Calculated properties

At the r2SCAN0 level, Mg8Sc15IrO32 (magnesium scandium iridium oxide) (space group R-3m) shows a net magnetic moment of 0.0 μB/atom.

According to r2SCAN+rVV10, Bi2GeSe4 (space group R-3m) has a net magnetic moment of 0.0 μB/atom.

According to r2SCAN+rVV10, MgAl2Se4 (magnesium aluminum selenide) (space group R-3m) has a net magnetic moment of 0.0 μB/atom.

According to r2SCAN+U, Cu8Mn7PdO16 (copper manganese palladium oxide) (space group P-1) (remark: the magnetic order is undecided) has a net magnetic moment of 0.1 μB/atom.

According to r2SCAN+rVV10, IrTe2 (iridium telluride) (space group C2/m) has a net magnetic moment of 0.0 μB/atom.

According to r2SCAN, Lu3Ge4 (lutetium germanide) (space group Cmcm) has a net magnetic moment of 0.0 μB/atom.

According to r2SCAN, ZrS2 (zirconium sulfide) (space group Fd-3m) has a net magnetic moment of 0.0 μB/atom.

According to r2SCAN, CuRh2Te4 (copper rhodium telluride) (space group Fd-3m) has a net magnetic moment of 0.0 μB/atom.

According to rev-vdW-DF2, Ba (space group Fm-3m) has a net magnetic moment of 0.0 μB/atom.

At the r2SCAN+rVV10 level, intermetallic LaTl2Bi2 (space group Cmcm) shows a net magnetic moment of 0.0 μB/atom.

At the HSEsol level, K16Bi7ScCl40 (space group Cm) shows a net magnetic moment of 0.0 μB/atom.

According to r2SCAN+rVV10, intermetallic PdAu2 (space group C2/m) has a net magnetic moment of 0.0 μB/atom.

At the r2SCAN level, Zr31VN32 (zirconium vanadium nitride) (space group Pm-3m) shows a net magnetic moment of 0.0 μB/atom.

At the r2SCAN level, intermetallic HoZr3Ir2 (space group Pmc21) (remark: 4f moments left out) shows a net magnetic moment of 0.0 μB/atom.

According to PBEsol, ZrNiGe2 (zirconium nickel germanide) (space group P4/nmm) has a net magnetic moment of 0.0 μB/atom.

At the r2SCAN level, CrTe5 (chromium telluride) (space group P2/m) (remark: the magnetic order is undecided) shows a net magnetic moment of 0.0 μB/atom.